[r2SCAN+rVV10] monoclinic As2Se3 (P21/c, No. 14): crystal density = 4.91 g cm⁻³, energy above the convex hull of competing phases = -34 meV atom⁻¹, cohesive energy (E_coh) = 2.98 eV/atom; vs experiment: density 4.85 g/cm³ (monoclinic, single crystal, 293 K); As2Se3 (phase not stated): cohesive energy 2.93 eV per atom (heats of formation)
[DFT-r2SCAN] Ca4GdBi3 intermetallic (P-6c2, No. 188): crystal density = 6.11 g cm⁻³, energy above the convex hull of competing phases = 43 meV atom⁻¹, cohesive energy (E_coh) = 3.37 eV/atom, density of states at the Fermi level = 0.24 per eV per atom
[DFT-r2SCAN] Zr5In4Al intermetallic (P4/m, No. 83): crystal density = 7.30 g cm⁻³, energy above the convex hull of competing phases = 22 meV atom⁻¹, cohesive energy (E_coh) = 4.60 eV/atom, density of states at the Fermi level = 0.59 per eV per atom
[r2SCAN+rVV10] BaZnBiAs (barium zinc bismuth arsenide) (I4/mmm, No. 139): crystal density = 7.19 g cm⁻³, energy above the convex hull of competing phases = 41 meV atom⁻¹, cohesive energy (E_coh) = 3.17 eV/atom, density of states at the Fermi level = 0.12 per eV per atom
[rev-vdW-DF2] Th2Rh2Cd intermetallic (P4/mbm, No. 127): crystal density = 11.53 g cm⁻³, energy above the convex hull of competing phases = 4 meV atom⁻¹, density of states at the Fermi level = 0.65 per eV per atom
[optB86b-vdW] Li3HoSb2 (P-3m1): crystal density = 5.73 g cm⁻³, energy above the convex hull of competing phases = -17 meV atom⁻¹, density of states at the Fermi level = 0.05 per eV per atom
[DFT-HSE06] NaNdW2O8 (I-4): crystal density = 6.77 g cm⁻³, energy above the convex hull of competing phases = -18 meV atom⁻¹
[DFT-r2SCAN] HfTi2Ge (hafnium titanium germanide) (Cmcm, No. 63): crystal density = 8.14 g cm⁻³, energy above the convex hull of competing phases = -1 meV atom⁻¹, cohesive energy (E_coh) = 5.46 eV/atom, density of states at the Fermi level = 0.69 per eV per atom
[r2SCAN+rVV10] TbBi intermetallic (Fm-3m, No. 225): crystal density = 9.78 g cm⁻³, energy above the convex hull of competing phases = -267 meV atom⁻¹, density of states at the Fermi level = 0.12 per eV per atom
[DFT-r2SCAN] half-Heusler MgNiSb: crystal density = 6.20 g cm⁻³, energy above the convex hull of competing phases = -51 meV atom⁻¹, cohesive energy (E_coh) = 3.40 eV/atom, density of states at the Fermi level = 0.48 per eV per atom
[DFT-r2SCAN] Co24Pt5 intermetallic (I-43m, No. 217): crystal density = 11.76 g cm⁻³, energy above the convex hull of competing phases = 43 meV atom⁻¹, cohesive energy (E_coh) = 4.93 eV/atom, density of states at the Fermi level = 0.87 per eV per atom
[DFT-r2SCAN] diaspore-type ScO(OH): crystal density = 3.27 g cm⁻³, energy above the convex hull of competing phases = -7 meV atom⁻¹, cohesive energy (E_coh) = 5.83 eV/atom; vs experiment: ScO(OH) (orthorhombic, Cmcm): density 3020 kg/m³
[r2SCAN+rVV10] Li3VSe4 (lithium vanadium selenide) (P-43m, No. 215): crystal density = 2.86 g cm⁻³, energy above the convex hull of competing phases = 59 meV atom⁻¹, cohesive energy (E_coh) = 3.64 eV/atom
[DFT-r2SCAN] Mn3Co4Ge (manganese cobalt germanide) (R-3m, No. 166): crystal density = 8.55 g cm⁻³, energy above the convex hull of competing phases = 31 meV atom⁻¹, cohesive energy (E_coh) = 4.26 eV/atom, density of states at the Fermi level = 0.55 per eV per atom
[DFT-r2SCAN] LiFe6Ge4 (R-3m): crystal density = 7.27 g cm⁻³, energy above the convex hull of competing phases = 0 meV atom⁻¹, cohesive energy (E_coh) = 4.21 eV/atom, density of states at the Fermi level = 0.34 per eV per atom; vs experiment: LiFe6Ge4 (monoclinic, C2/m): density 7.1 g/cm³ (directly measured, not X-ray density)
[DFT-r2SCAN] CdBeS2 (Pna21): crystal density = 4.03 g cm⁻³, energy above the convex hull of competing phases = 30 meV atom⁻¹, cohesive energy (E_coh) = 3.67 eV/atom
[r2SCAN+U] BaCo2(AsO4)2 (P-3, No. 147): crystal density = 4.06 g cm⁻³, energy above the convex hull of competing phases = 52 meV atom⁻¹
[DFT-r2SCAN] Ag2GeS3 (Cmc21): crystal density = 4.76 g cm⁻³, energy above the convex hull of competing phases = 5 meV atom⁻¹, cohesive energy (E_coh) = 3.36 eV/atom; vs experiment: density 4.828 g/cm³ (orthorhombic, calculated from lattice parameters, X-ray)
[DFT-r2SCAN] Hf5TiC5 (hafnium titanium carbide) (C2/m, No. 12): crystal density = 11.46 g cm⁻³, energy above the convex hull of competing phases = 94 meV atom⁻¹, cohesive energy (E_coh) = 7.72 eV/atom, density of states at the Fermi level = 0.29 per eV per atom
[DFT-r2SCAN] Ti3MoGa2 intermetallic (Cmmm, No. 65): crystal density = 6.73 g cm⁻³, energy above the convex hull of competing phases = -28 meV atom⁻¹, cohesive energy (E_coh) = 4.71 eV/atom, density of states at the Fermi level = 0.29 per eV per atom
[DFT-r2SCAN] ZnMoN2 (zinc molybdenum nitride) (P63/mmc, No. 194): crystal density = 8.05 g cm⁻³, energy above the convex hull of competing phases = 22 meV atom⁻¹, cohesive energy (E_coh) = 4.59 eV/atom
[DFT-r2SCAN] BiZrO4 (bismuth zirconium oxide) (P-1, No. 2): crystal density = 7.59 g cm⁻³, energy above the convex hull of competing phases = 43 meV atom⁻¹, cohesive energy (E_coh) = 5.58 eV/atom
[DFT-r2SCAN] Sc8As6Se (Fm-3m, No. 225): crystal density = 4.62 g cm⁻³, energy above the convex hull of competing phases = 59 meV atom⁻¹, cohesive energy (E_coh) = 4.96 eV/atom, density of states at the Fermi level = 0.35 per eV per atom
[r2SCAN+rVV10] RaCaMgAs2 (radium calcium magnesium arsenide) (Cmc21, No. 36): crystal density = 5.06 g cm⁻³, energy above the convex hull of competing phases = -39 meV atom⁻¹, cohesive energy (E_coh) = 3.62 eV/atom
[r2SCAN+U] CuV5O12 (copper vanadium oxide) (C2/m, No. 12): crystal density = 4.37 g cm⁻³, energy above the convex hull of competing phases = 35 meV atom⁻¹
[r2SCAN+U+rVV10] TiSiO3 (C2/m): crystal density = 3.38 g cm⁻³, energy above the convex hull of competing phases = 99 meV atom⁻¹
[DFT-r2SCAN] Fe2Co3 intermetallic (I4/mmm, No. 139): crystal density = 8.48 g cm⁻³, energy above the convex hull of competing phases = 0 meV atom⁻¹, cohesive energy (E_coh) = 4.88 eV/atom, density of states at the Fermi level = 0.42 per eV per atom
[r2SCAN+rVV10] MgHgSn2P4 (I-4): crystal density = 4.88 g cm⁻³, energy above the convex hull of competing phases = 43 meV atom⁻¹, cohesive energy (E_coh) = 3.16 eV/atom
[DFT-r2SCAN] stillwellite-type CaBPO5: crystal density = 3.16 g cm⁻³, energy above the convex hull of competing phases = -7 meV atom⁻¹, cohesive energy (E_coh) = 6.10 eV/atom; vs experiment: density 3.15 g/cm³ (trigonal, X-ray density)
[r2SCAN+rVV10] YCd4 (Imma): crystal density = 7.87 g cm⁻³, energy above the convex hull of competing phases = 24 meV atom⁻¹, cohesive energy (E_coh) = 2.18 eV/atom, density of states at the Fermi level = 0.56 per eV per atom
[DFT-r2SCAN] Mg2GaSbO6 (R3, No. 146): crystal density = 5.38 g cm⁻³, energy above the convex hull of competing phases = 28 meV atom⁻¹, cohesive energy (E_coh) = 4.87 eV/atom
[DFT-r2SCAN] Mg2SeS (P-4m2, No. 115): crystal density = 2.71 g cm⁻³, energy above the convex hull of competing phases = 26 meV atom⁻¹, cohesive energy (E_coh) = 3.77 eV/atom